1. low-density amorphous InGaZnO₄ (5.24 g/cm³), O atom (bonded to 2 In and 1 Ga; to 1 In and 2 Ga without the defect; 1.96 Å from the defect) at an O vacancy (charge +2; the missing O was bonded to 2 In, 1 Ga and 1 Zn; nearest metals Zn at 1.9 Å, Ga at 2.0 Å, In at 2.3 Å, In at 3.1 Å and In at 3.6 Å): LAK on r²SCAN geometries (remark: such values missed their lab check; a learned potential made the glass; includes a lasting rearrangement of the glass) NQCC C_Q for ¹⁷O 4.00 MHz